Calculated properties

| Formula | Space group | Case | Method | Result |
|---|---|---|---|---|
| MgHgGe2As4 | I-4 | - | DFT-r2SCAN | volume 25.0 Å^3/atom |
| BaMo2O4 | I41/amd | in the unit cell of CaMo2O4 | DFT-r2SCAN | net spin moment 0.00 μB/atom |